First-principles data

According to HSE06 on r²SCAN geometries, an O atom (bonded to 3 In and 1 Zn; 3.40 Å from the defect) at an O vacancy holding two H (charge +2; as one H on metal and a hydroxyl; the missing O was bonded to 1 In, 1 Ga and 2 Zn; nearest metals Ga at 1.9 Å, Zn at 2.1 Å, Zn at 2.5 Å, In at 2.6 Å and Ga at 3.5 Å) in amorphous InGaZnO4 generated with a cooling rate of 3 K/ps (remark: such values missed their lab check; a learned potential made the glass; includes a lasting rearrangement of the glass) has an electric quadrupole coupling constant C_Q of the O-17 nucleus of -2.56 MHz.